Simulation summary

hexagonal zirconium trichloride in #193, -1.2% equibiaxial strain in (101̄0); DFT (LDA); strain energy per atom 1.376 meV atom⁻¹; average in-plane normal stress (+ tensile, − compressive) -0.981 GPa
trigonal CdHg₃Zn₂S₆ in #156; hybrid DFT (HSE06); theoretical E_g 1.2 eV